Task: estimate the PET-OMAD-S (machine-learned potential) result for Sr2Cu2GaGe3 (space group Amm2).
Answer: wavenumber of the lowest-lying optical phonon at the Brillouin zone centre (negative if imaginary) 47.76 cm^-1

Q: What does r2SCAN+D3(BJ) give for C36H30N4 (space group P-1) (remark: doubtful: the cell isn't fully relaxed)?
A: The wavenumber of the lowest-lying optical phonon at the Brillouin zone centre (negative if imaginary) is 45.67 cm^-1.

Task: estimate the GGA-PBEsol result for NaAlSe2 (space group I-42d).
Answer: wavenumber of the lowest-lying optical phonon at the Brillouin zone centre (negative if imaginary) 55.00 cm^-1, average high-frequency dielectric constant 4.869, static refractive index n(0) averaged over directions 2.207 and birefringence Δn (n_e − n_o) -0.005

Task: estimate the HSE12 result for CoNiAl2 (space group P4/mmm).
Answer: wavenumber of the lowest-lying optical phonon at the Brillouin zone centre (negative if imaginary) 178.5 cm^-1

Task: estimate the GGA-PBEsol result for ZrCo5 (space group P6/mmm).
Answer: wavenumber of the lowest-lying optical phonon at the Brillouin zone centre (negative if imaginary) 91.59 cm^-1

Task: estimate the r2SCAN+rVV10 result for CS2 (space group P4_2/mnm) (pressure: 2 GPa).
Answer: wavenumber of the lowest-lying optical phonon at the Brillouin zone centre (negative if imaginary) 81.54 cm^-1

Task: estimate the SevenNet-l3i5 (machine-learned potential) result for Fe3NiSi4 (space group R3).
Answer: wavenumber of the lowest-lying optical phonon at the Brillouin zone centre (negative if imaginary) 133.7 cm^-1

Task: estimate the GGA-PBEsol result for FeGaAl (space group I4mm).
Answer: wavenumber of the lowest-lying optical phonon at the Brillouin zone centre (negative if imaginary) 216.1 cm^-1

Task: estimate the GGA-PBEsol result for Pt4CuAl3 (space group P2/m).
Answer: wavenumber of the lowest-lying optical phonon at the Brillouin zone centre (negative if imaginary) -46.13 cm^-1

Q: What does SevenNet-0 (machine-learned potential) give for Ba3SnO4 (space group Amm2)?
A: The wavenumber of the lowest-lying optical phonon at the Brillouin zone centre (negative if imaginary) is -255.7 cm^-1.

Task: estimate the PET-OMAD-S+D3(BJ) (machine-learned potential) result for Li2TiI6 (space group P-31m).
Answer: wavenumber of the lowest-lying optical phonon at the Brillouin zone centre (negative if imaginary) 41.02 cm^-1

Q: What does GGA-PBEsol give for LiSiNO (space group Pmmn)?
A: The wavenumber of the lowest-lying optical phonon at the Brillouin zone centre (negative if imaginary) is 234.2 cm^-1.

Q: What does PET-OMat-S (machine-learned potential) give for Co3Ga2Ge2 (space group R-3m)?
A: The wavenumber of the lowest-lying optical phonon at the Brillouin zone centre (negative if imaginary) is 112.1 cm^-1.

Q: What does GGA-PBEsol give for UCo2 (space group Fd-3m)?
A: The wavenumber of the lowest-lying optical phonon at the Brillouin zone centre (negative if imaginary) is 75.61 cm^-1.

Q: What does DFT-LDA give for H2Hg2O3 (space group P-3m1)?
A: The wavenumber of the lowest-lying optical phonon at the Brillouin zone centre (negative if imaginary) is -179.4 cm^-1.

Q: What does DFT-LDA give for In2BiAs (space group P-4m2)?
A: The wavenumber of the lowest-lying optical phonon at the Brillouin zone centre (negative if imaginary) is 31.79 cm^-1.

Q: What does PET-OMat-S (machine-learned potential) give for In2B2Al3As7 (space group R3m)?
A: The wavenumber of the lowest-lying optical phonon at the Brillouin zone centre (negative if imaginary) is 30.42 cm^-1.

Task: estimate the MACE-MPA-0 (machine-learned potential) result for AcInOSe2 (space group P4/nmm).
Answer: wavenumber of the lowest-lying optical phonon at the Brillouin zone centre (negative if imaginary) -58.74 cm^-1

Task: estimate the PET-OMat-S (machine-learned potential) result for MgLaCo2Sb2 (space group P-3m1).
Answer: wavenumber of the lowest-lying optical phonon at the Brillouin zone centre (negative if imaginary) 97.26 cm^-1

Task: estimate the GFN1-xTB (tight binding) result for Cu7In (space group Fm-3m).
Answer: wavenumber of the lowest-lying optical phonon at the Brillouin zone centre (negative if imaginary) 37.04 cm^-1

Q: What does PET-MAD-S 1.6 (machine-learned potential) give for CaGa2S4 (space group I4/m)?
A: The wavenumber of the lowest-lying optical phonon at the Brillouin zone centre (negative if imaginary) is 43.65 cm^-1.

Q: What does GGA-PBEsol give for NiTlS (space group C2/m)?
A: The wavenumber of the lowest-lying optical phonon at the Brillouin zone centre (negative if imaginary) is 44.68 cm^-1.

Q: What does PET-MAD-S 1.6 (machine-learned potential) give for Ga6P2AsSb3 (space group P3m1)?
A: The wavenumber of the lowest-lying optical phonon at the Brillouin zone centre (negative if imaginary) is 34.42 cm^-1.

Task: estimate the PET-OMat-S (machine-learned potential) result for LaCuCoP2 (space group I-4m2).
Answer: wavenumber of the lowest-lying optical phonon at the Brillouin zone centre (negative if imaginary) 107.9 cm^-1